{"compound": "VNi₂Te₃", "space_group": "P2₁/m", "system": "nanosheet, layer count 1", "method": "r²SCAN", "theoretical band gap [eV]": 0.00}
{"compound": "PtPd₈As₂(110) slab", "space_group": "C2/m", "system": "slab thickness = 11.5 Å", "method": "HSE06", "theoretical band gap [eV]": 0.00}
{"compound": "BiSF(112̄0) slab", "space_group": "P6₃mc", "system": "slab thickness = 8.1 Å", "method": "HISS", "theoretical band gap [eV]": 3.17}
{"compound": "ordered PtS₀.₇₅Se₁.₂₅", "space_group": "Pm", "method": "HSE06+D3", "theoretical band gap [eV]": 0.46}